1. tetragonal MgBeO₂ (space group #122): r²SCAN computed smallest direct band-gap energy Eg,dir 5.55 eV